BiP (space group C2/m)
functional: r²SCAN+rVV10
interband ε2 (0.5 eV): 33
interband ε2 (0.75 eV): 32
interband ε2 (1 eV): 30
interband ε2 (1.25 eV): 20
interband ε2 (1.5 eV): 17
interband ε2 (2 eV): 14

AgY3 (space group Immm, No. 71)
functional: r²SCAN
interband ε2 (0.5 eV): 69
interband ε2 (0.75 eV): 46
interband ε2 (1 eV): 25
interband ε2 (1.25 eV): 18
interband ε2 (1.5 eV): 14
interband ε2 (2 eV): 13

Fe5ZrB2 (space group Immm, No. 71)
functional: r²SCAN
interband ε2 (0.5 eV): 76
interband ε2 (0.75 eV): 51
interband ε2 (1 eV): 43
interband ε2 (1.25 eV): 37
interband ε2 (1.5 eV): 31
interband ε2 (2 eV): 25

La3Au2Zn4 (space group C2/m)
functional: r²SCAN
interband ε2 (0.5 eV): 76
interband ε2 (0.75 eV): 55
interband ε2 (1 eV): 40
interband ε2 (1.25 eV): 30
interband ε2 (1.5 eV): 25
interband ε2 (2 eV): 13

Sc4TiTa3N8 (space group R-3m)
functional: r²SCAN
interband ε2 (3 eV): 1.9
interband ε2 (5 eV): 4.5

In2Au6Ti (space group C2/m, No. 12)
functional: r²SCAN
interband ε2 (0.5 eV): 74
interband ε2 (0.75 eV): 55
interband ε2 (1 eV): 41
interband ε2 (1.25 eV): 33
interband ε2 (1.5 eV): 34
interband ε2 (2 eV): 29

Rh8SbTe2 (space group Immm, No. 71)
functional: r²SCAN
interband ε2 (3 eV): 13
interband ε2 (5 eV): 6.9

RhFe4 (space group I4/m, No. 87)
functional: r²SCAN
interband ε2 (0.5 eV): 39
interband ε2 (0.75 eV): 37
interband ε2 (1 eV): 36
interband ε2 (1.25 eV): 29
interband ε2 (1.5 eV): 25
interband ε2 (2 eV): 22

AgZnGaAl2 (space group P21/m)
functional: r²SCAN
interband ε2 (0.5 eV): 172
interband ε2 (0.75 eV): 120
interband ε2 (1 eV): 79
interband ε2 (1.25 eV): 55
interband ε2 (1.5 eV): 41
interband ε2 (2 eV): 24

ZnAu2Ca5 (space group I4/mcm, No. 140)
functional: r²SCAN
interband ε2 (3 eV): 1.5
interband ε2 (5 eV): 3.9

MnH2Te2 (space group C2/m, No. 12)
functional: r²SCAN+rVV10
interband ε2 (3 eV): 9.3
interband ε2 (5 eV): 5.4

InAu4AgMg2 (space group R-3m, No. 166)
functional: r²SCAN
interband ε2 (3 eV): 3.8
interband ε2 (5 eV): 3.2

PtRuP (space group Pnma, No. 62)
functional: r²SCAN
interband ε2 (3 eV): 14
interband ε2 (5 eV): 9.4

Y3Sn2Si2 (space group C2/m)
functional: r²SCAN
interband ε2 (3 eV): 16
interband ε2 (5 eV): 9.2

Ni2Sc2Si (space group C2/c, No. 15)
functional: r²SCAN
interband ε2 (3 eV): 13
interband ε2 (5 eV): 8.4

In2ZnY3 (space group P-3m1, No. 164)
functional: r²SCAN
interband ε2 (0.5 eV): 13
interband ε2 (0.75 eV): 9.8
interband ε2 (1 eV): 26
interband ε2 (1.25 eV): 31
interband ε2 (1.5 eV): 35
interband ε2 (2 eV): 24